Computed values

At the r²SCAN level, tetragonal Cs2ZnF5 (space group #123) (remark: doubtful: the average over energy may be far from the value at the Fermi level itself, and can even change the other way) shows an electronic DOS in a window of about ±0.4 eV centered on the Fermi energy of 0.530 states/eV per atom.
At the GGA-PBEsol level, triclinic Ta4Hf3VC6 (space group #1) shows a volume of 12.5 Å^3/atom.